DFT results

Task: estimate the PBE0 result for Bi substituting for Sn in SnSiC2 (P63mc) (25% Bi) (remark: doubtful).
Answer: computed largest Eg near the Fermi energy 1.589 eV